DFT results

Formula; Space group; Theory; min. optical phonon freq. at Γ (imag. as negative) [cm⁻¹]
Ca-Co compound CaCo₅; No. 191; GGA-PBEsol; 117.2